Computed values

Within GGA-PBEsol, Cr3C (001) in Pnma (6.7 Å thick film) is found to have a surface energy σ of 3.3 J m-2.